Calculated properties

## bare NiSi (010) substrate (Pnma axes, b < a, c), surface Ni atom (bonded to 4 Si, and to 2 C of the adsorbate; 0.2 Å above the adsorbate-free surface's top heavy atom) beside adsorbed MgCp2 (with a ligand detached from its metal), surface coverage 0.89 nm⁻²
r2SCAN ΔSCF on r2SCAN+rVV10 geometries results
remark: its lab check passed, but had no case like this; the thin slab distorts; the surface is metastable, as it has a lower form; partly dissociated, with a bond stretched by over 18%; at best metastable, as a reacted form is lower
Ni 2p3/2 CLS relative to the substrate component: -0.69 eV
Ni 2p3/2 XPS shift due to initial-state effects, measured from the substrate's own peak: -0.71 eV
final-state relaxation term in BE(Ni 2p3/2) − BE(substrate Ni 2p3/2): 0.02 eV

## clean Ni(111), surface Ni atom (bonded to 9 Ni, and to Ti of the adsorbate; level with the adsorbate-free surface's top heavy atom; one of 2 alike) beside the adsorbed product of the step Ti(NMe2)4 → Ti(NMe2)3* + NMe2*, surface coverage 1.20 nm⁻²
RPBE ΔSCF on r2SCAN+rVV10 geometries results
remark: its lab check passed, but had no case like this; the product may have lower forms; about the mean of a spin-split line
Ni 2p3/2 CLS relative to the substrate component: -0.27 eV